{"compound": "Zr₇Sn", "space_group": "Fm3̄m", "method": "r²SCAN", "PDOS(E_F) of zirconium 4d orbitals per eV per atom of Zr": 1.29, "PDOS(E_F) of tin 5s orbitals per eV per atom of Sn": 0.012, "PDOS(E_F) of tin 5p orbitals per eV per atom of Sn": 0.18}
{"compound": "CuMnHfS₄", "space_group": "Imma", "method": "r²SCAN", "PDOS(E_F) of copper 3d orbitals per eV per atom of Cu": 0.074, "PDOS(E_F) of manganese 3d orbitals per eV per atom of Mn": 0.14, "PDOS(E_F) of hafnium 5d orbitals per eV per atom of Hf": 0.042, "PDOS(E_F) of sulfur 3p orbitals per eV per atom of S": 0.075}
{"compound": "MgNiGe₂", "space_group": "Cmcm", "method": "r²SCAN", "PDOS(E_F) of nickel 3d orbitals per eV per atom of Ni": 0.37, "PDOS(E_F) of germanium 4s orbitals per eV per atom of Ge": 0.10, "PDOS(E_F) of germanium 4p orbitals per eV per atom of Ge": 0.24}
{"compound": "BaPtGaAl2", "space_group": "I4mm", "method": "r²SCAN", "PDOS(E_F) of barium 5d orbitals per eV per atom of Ba": 0.44, "PDOS(E_F) of platinum 5d orbitals per eV per atom of Pt": 0.21, "PDOS(E_F) of gallium 4s orbitals per eV per atom of Ga": 0.032, "PDOS(E_F) of gallium 4p orbitals per eV per atom of Ga": 0.40, "PDOS(E_F) of aluminum 3p orbitals per eV per atom of Al": 0.34}